Calculated properties

Q: What does HISS give for a peroxy linkage formed by self-trapped holes (charge state +2) in an amorphous oxide of In and Ga in the atomic ratio 2:1 (on atoms up to a few Å from an O site at the VB top, whose original bonds to In measured 2.02, 2.07 and 2.14 Å, Fermi level at the CB bottom, compared with the defect-free film) (remark: a learned potential made the glass; not checked against measurements, and a related check on crystals missed; one site in one model)?
A: The formation energy in charge state +2 is 3.71 eV.

Q: What does rev-vdW-DF2 give for a layer of adsorbed CH₃O on silicon-terminated Mo₃Si (110) (in-plane cell area 1.35 nm²)?
A: The work function Φ at 7.4 nm⁻² is 3.60 eV, the Bader net charge per adsorbed species (mean) at 7.4/nm² is -0.81 e, the work function Φ at 8.9 nm⁻² is 3.05 eV, the Bader net charge per adsorbed species (mean) at 8.9/nm² is -0.81 e, the work function Φ at 9.6 nm⁻² is 3.05 eV and the Bader net charge per adsorbed species (mean) at 9.6/nm² is -0.78 e.

Task: estimate the LC-ωPBE-D3(BJ)/SMD//B3LYP-D4 result for the aqueous cleavage of the Si-Si bond of Si(AsH2)(SiH3)(OH)-SiH3 (a cluster model of silicon with arsenic) by OH⁻ (1 M etchant, 3 more waters treated explicitly, associative channel) (remark: this method missed its lab check).
Answer: ΔG of the reactant complex vs. separated reactants (25 °C) -10.7 kJ mol⁻¹, ΔG‡(TS1) vs. separated reactants (Si–O formation, 25 °C) 48.9 kJ mol⁻¹, relative free energy ΔG of the adduct IM1 at 25 °C (separated reactants taken as zero) 10.8 kJ mol⁻¹, Gibbs free energy ΔG at 25 °C of the second transition state, in which the Si–Si bond breaks, referenced to infinitely separated reactants 43.9 kJ mol⁻¹, Gibbs free energy of the second intermediate (bond cleaved, new group on the central atom) relative to the separated reactants at 25 °C 19.4 kJ mol⁻¹ and ΔG‡ for H transfer via TS3 measured from the separated reactants at 25 °C 15.8 kJ mol⁻¹

Q: What does r²SCAN give for an In atom (bonded to 6 O; 3.94 Å from the defect) at interstitial H (charge -1; as a hydroxyl; nearest metals Ga at 2.5 Å, In at 2.8 Å, Zn at 2.8 Å, Zn at 3.2 Å and Ga at 3.3 Å) in a-In–Ga–Zn–O with cation ratio In:Ga:Zn = 3:1:2 (remark: not checked against measurements; a learned potential made the glass; it may ionize in a larger cell; metals trap two of the electrons, and in HSE06 such forms are almost never as stable as charge +1; without the cell's charged background, about 0.2 eV higher per unit of positive charge; with the core hole its sign may differ)?
A: The ΔE_B(In 1s, initial state) with respect to the pristine-film In average is -0.28 eV and the initial-state indium 1s core-electron binding energy minus that of the same atom without the defect is 0.09 eV.

Task: estimate the r²SCAN+rVV10//rev-vdW-DF2 result for Mo(CO)₆(a) → Mo(CO)₅(a) + CO(a) on oxygen-precovered molybdenum (110) at 4.6 O nm⁻² (in-plane cell area 1.75 nm²) (remark: the same calculation in rev-vdW-DF2 missed its lab check on clean surfaces' barriers).
Answer: transition-state energy relative to the adsorbed reactant 0.25 eV, saddle-point energy with respect to the gaseous reactant -4.50 eV and ΔE_a,app (covered − clean), with gas-phase reference states 0.65 eV

Q: What does r²SCAN+rVV10 give for a (001)-oriented ferroelectric BaTiO₃ film (P4mm) sandwiched between short-circuited ruthenium-terminated RuAl(001) electrodes (monodomain ferroelectric of 17 cation planes with TiO₂ terminations, CsCl-type RuAl epitaxially strained to it, atomically sharp interfaces) (remark: the same calculation in HSE06 missed its lab check; the electrode is strained by up to 5.9%; carriers spilled into the film in r2SCAN+rVV10, so barriers and fields reflect a pinned band edge, not the interface)?
A: The conduction-band offset from the electrode Fermi level (P away from the interface) is 0.60 eV, the electron Schottky barrier height with polarization pointing toward the interface is -0.07 eV, the p-type SBH (polarization away from the interface) is 1.61 eV and the depth of the valence-band maximum below the electrode Fermi level (P toward the interface) is 2.28 eV.

Task: estimate the DD-PBE0 on HSE06 geometries result for a substitutional Cl impurity in diamond (carbon) (charge +1, spin 1, about C2v symmetry, nucleus: C with 4 C at 1.48 to 1.56 Å, 1.48 Å from the atom with the most spin, mean of 2 alike).
Answer: ¹³C isotropic hyperfine parameter a_iso -5.68 MHz, ¹³C anisotropic hyperfine parameter b (A∥ = a + 2b) -0.49 MHz and integrated spin magnetization in the atom's Voronoi volume -0.002 electrons

Q: What does r²SCAN+rVV10 give for the reaction O-H* + HfCp2Cl2 → O-Hf(C5H5)2Cl* + HCl (HfCp2Cl2 = dichlorobis(cyclopentadienyl)hafnium) at a full inhibitor layer of bis(dimethylamino)dimethylsilane (bound by SiMe2(NMe2)2 + H* → SiC4H12N* + C2H7N; 1.7 per nm²), less one molecule per cell, on amorphous HfO₂ with 6.7 OH/nm² (A = 1.19 nm² per cell) (remark: not checked against measurements; one patch of a glass that a learned potential made)?
A: The reaction energy to the fully separated products, referenced to the separated reactants is -0.03 eV.

Q: What does HSE06 on r²SCAN geometries give for a Ga atom (neighbours O at 1.81, 1.86 and 1.87 Å; H at 1.69 Å; nearest metal Ga at 2.84 Å; 1.69 Å from the defect) at an O vacancy holding one H (charge 0; as H on metal; the missing O was bonded to 2 Ga and 1 Zn; nearest metals Ga at 1.7 Å, Ga at 1.8 Å, Zn at 2.0 Å, Ga at 3.5 Å and Zn at 3.6 Å) in a-In–Ga–Zn–O with cation ratio In:Ga:Zn = 1:3:2 (remark: not checked against measurements; a learned potential made the glass; this method's Ga and In couplings were 30 to 70% too small in two measured radicals; the isotropic part lacks core polarization; this form is never the stable one in HSE06)?
A: The Fermi contact term of the ⁶⁹Ga nucleus is -87.0 MHz, the gallium-69 principal hyperfine value of least magnitude is -65.0 MHz, the intermediate-magnitude principal value of the ⁶⁹Ga hyperfine tensor is -95.0 MHz and the largest-magnitude principal component of the gallium-69 hyperfine interaction is -100 MHz.

Q: What does scalar-relativistic r²SCAN give for an isolated pair of neutral Na and Pt atoms (lowest electronic state found, spin-unrestricted)?
A: The S² expectation value at an internuclear distance of 0.6 Å is 0.76, the S² expectation value at an internuclear distance of 0.7 Å is 8.75, the S² expectation value at an internuclear distance of 0.8 Å is 1.14, the S² expectation value at an internuclear distance of 0.9 Å is 0.76, the S² expectation value at an internuclear distance of 1 Å is 0.75 and the S² expectation value at an internuclear distance of 1.1 Å is 0.75.

Task: estimate the CCSD(T)//ωB97X-D3(BJ) result for the gas-phase dissociative ionization e⁻ + CH2NMe2 → CH3N(CH)CH3 + H⁺ + 2 e⁻ (parent molecule: dimethylaminomethyl radical) (remark: not checked against measurements).
Answer: thermochemical reaction threshold ΔE(0 K) 16.55 eV

Task: estimate the transition-state theory on r²SCAN+rVV10 result for the reaction [C5H7O2]* + Mo(PhEt)2 → [C5H7O2]Mo(PhEt)* + PhEt (Mo(PhEt)2 = bis(ethylbenzene)molybdenum) at a full inhibitor layer of acetylacetone (enol) (bound by Hacac + NH2* → C5H7O2* + NH3; 3.4 per nm²), less one molecule per cell, on amorphous Si3N4 with 4.3 NH2 and 4.3 NH per nm² (1.16 nm² cell, gas at 10 Pa) (remark: not checked against measurements; crowded by its periodic images; from a constrained structure, not a true saddle; its edge-sharing tetrahedra may be unusually reactive; one patch of a glass that a learned potential made; the slab has a lower form; the top may be a constrained point on the way into the layer; with estimated vibrations).
Answer: log10 of the net turnover frequency in s⁻¹ at 150 °C, neglecting competing reactions -9.4, log10 of the net turnover frequency in s⁻¹ at 250 °C, neglecting competing reactions -8.2 and log10 of the net turnover frequency in s⁻¹ at 350 °C, neglecting competing reactions -7.3

Task: estimate the ωB97M-V//ωB97X-D3(BJ) result for the gas-phase dipolar dissociation e⁻ + Zn(GeH₃)Cl → ZnCl⁻ + GeH₃⁺ + e⁻ (remark: not checked against measurements).
Answer: thermochemical reaction threshold ΔE(0 K) 8.71 eV

Task: estimate the r²SCAN on r²SCAN+rVV10 geometries result for a surface Si atom (bonded to O and 2 Si, and to F of the adsorbate; 1.5 Å below the adsorbate-free surface's top heavy atom) beside reacted SF6 (split into F4S (with no bond to the surface) and 2 × F (on Si)) on Si(100)-(2×1) slab with one OH at the same end of every dimer in a row and one H at the opposite end (θ = 0.85 nm⁻²) (remark: other products may be lower).
Answer: atoms-in-molecules (AIM) charge on Si in the ground state 1.57 e and atoms-in-molecules (AIM) charge on Si with the core vacancy present and its charge counted 0.86 e

Task: estimate the optB88-vdW on rev-vdW-DF2 geometries result for an ordered monolayer of the phosphonic acid C2H7O3P (R-PO(OH)2 → RPO3H* + ½ H2, R = ethyl) on clean ruthenium (0001) surface (packing density 3.17 molecules/nm², 1 per supercell) (remark: not checked against measurements).
Answer: SAM formation energy per molecule vs the unfunctionalized surface and gas-phase precursor (negative if exothermic) -2.25 eV

Task: estimate the optB86b-vdW result for an antiparallel-stacked heterobilayer of ZrS₂ atop GaSe with the stacking sequence AbbA CbA (stacking order: bottom → top, anions: uppercase, in-plane lattices: strained to match) (remark: not checked against measurements).
Answer: VBM relative to the vacuum level above -6.004 eV and CBM energy referenced to the top-surface vacuum level -5.399 eV

Task: estimate the r²SCAN result for an In atom (neighbours O at 2.02, 2.06, 2.07 and 2.08 Å; nearest metal In at 3.14 Å; 3.05 Å from the defect) at an O vacancy holding one H (charge 0; as H on metal; the missing O was bonded to 3 In; nearest metals In at 2.1 Å, In at 2.1 Å, In at 3.1 Å, In at 3.7 Å and Ga at 3.7 Å) in a-In–Ga–Zn–O with cation ratio In:Ga:Zn = 10:1:1 (remark: a learned potential made the glass; it may ionize in a larger cell; this form is never the stable one in HSE06).
Answer: s-projected atomic spin population (PAW sphere) 0.012 electrons, p-projected spin density integrated over the atomic PAW sphere 0.007 electrons and local d spin magnetization in the PAW sphere 0.001 electrons

Task: estimate the rev-vdW-DF2//r²SCAN+rVV10 result for the reaction HBpin → B(pin)* + H* (HBpin = pinacolborane) on pristine Cu(111) (A = 0.88 nm² per cell) (remark: r2SCAN+rVV10 missed its lab check on barriers).
Answer: ΔE‡ (from the adsorbed state) 0.51 eV and transition-state energy referenced to the reactants at infinite separation 0.04 eV

Q: What does r²SCAN+rVV10//rev-vdW-DF2 give for CH₃Cl on the mixed aluminum/scandium-terminated Al₃Sc (111) surface (remark: the same calculation in rev-vdW-DF2 missed its lab check on binding energies)?
A: The ΔG of adsorption at 200 °C and a pressure of 10 Pa, harmonic adsorbate model is 0.44 eV, the ΔG of adsorption at 300 °C and a pressure of 10 Pa, harmonic adsorbate model is 0.65 eV and the ΔG of adsorption at 400 °C and a pressure of 10 Pa, harmonic adsorbate model is 0.86 eV.

Q: What does HSE06 on r²SCAN geometries give for an O atom (bonded to 2 Ga and 1 Zn; 2.88 Å from the defect) at an O vacancy (charge 0; the missing O was bonded to 2 Ga and 1 Zn; nearest metals Ga at 2.3 Å, Zn at 2.7 Å, Ga at 3.1 Å, Ga at 3.2 Å and Zn at 3.5 Å) in amorphous InGaZnO4 (remark: such values missed their lab check; a learned potential made the glass; includes a lasting rearrangement of the glass)?
A: The ¹⁷O quadrupole coupling C_Q (eQV_zz/h) is 5.59 MHz.

Task: estimate the r²SCAN+rVV10//rev-vdW-DF2 result for the reaction AlH(N(CH3)2)2* → Al(N(CH3)2)2* + H* on Al/Ni-terminated NiAl(110) (remark: this method puts whole depositions too far uphill).
Answer: reaction energy at infinite separation of the adsorbed species 0.00 eV

Q: What does scalar-relativistic PBE0 give for an isolated neutral Y–Sb atom pair (ΔE = E_pair − ΣE_atom, lowest electronic state identified) (remark: not checked against measurements)?
A: The interaction energy ΔE_int at 0.3 Å is 11584.5 eV, the interaction energy ΔE_int at 0.35 Å is 7953.5 eV, the interaction energy ΔE_int at 0.4 Å is 5477.7 eV, the interaction energy ΔE_int at 0.45 Å is 3896.3 eV, the interaction energy ΔE_int at 0.5 Å is 2874.1 eV and the interaction energy ΔE_int at 0.6 Å is 1667.5 eV.

Q: What does DD-RSH-CAM give for vanadium at the Al position in α-aluminum oxide (R3̄c, no. 167) (remark: this method missed its lab check)?
A: The most positive stable charge state is 2 e and the lowest thermodynamically stable charge state is -1 e.

Q: What does r²SCAN+rVV10 with spin–orbit coupling give for freestanding 1T-ZrSe₂ monolayer with one Sb adatom (remark: such values missed their lab check)?
A: The (+2/+1) CTL above the VBM is -0.11 eV, the (+2/+1) CTL below the CBM is 0.80 eV, the (+2/+1) charge transition level relative to the vacuum level is -5.94 eV, the (+1/0) CTL above the VBM is 0.51 eV, the (+1/0) CTL below the CBM is 0.17 eV and the (+1/0) charge transition level relative to the vacuum level is -5.32 eV.